- ZrMoN2 [Pnma], (111) surface: r²SCAN WF 3.61 eV
- ScTi2B6 [R-3m], (11-23) surface: r²SCAN WF 4.17 eV
- trigonal Cs₂ORb(0001) surface [P3̄m1]: r²SCAN+rVV10 WF 2.32 eV
- SrAu2Sn2 [P4/nmm], (100) surface: r²SCAN WF 3.97 eV
- hexagonal As₃Sc₄Te(0001) surface [P6₃/mmc]: r²SCAN WF 4.50 eV
- trigonal CuPt₂(0001) surface [P3̄m1]: r²SCAN+rVV10 WF 5.73 eV
- monoclinic Cu₃K₂Se₃(102) surface [C2/m]: r²SCAN+rVV10 WF 3.91 eV
- cubic AlRu₃Sc₄(100) surface [Im3̄m]: r²SCAN WF 3.25 eV
- orthorhombic Fe₂Pd(013) surface [Immm]: r²SCAN WF 4.64 eV
- rhombohedral WB₂ (tungsten diboride) [R3̄m], (011̄2) surface: r²SCAN WF 4.45 eV
- hexagonal AsRuTi(101̄1) surface [P6̄2m]: r²SCAN+rVV10 WF 4.12 eV
- cubic Ga₇Rh₃(110) surface [Im3̄m]: r²SCAN WF 4.25 eV
- orthorhombic B₄Ta₃(010) surface [Immm]: r²SCAN WF 4.14 eV
- hexagonal Mn₃N(112̄2) surface [P6₃22]: r²SCAN WF 3.67 eV
- ThNb3O6 [P6322], (0001) surface: r²SCAN WF 2.86 eV
- tetragonal Tc₃W(110) surface [P4₂/mmc]: r²SCAN WF 4.22 eV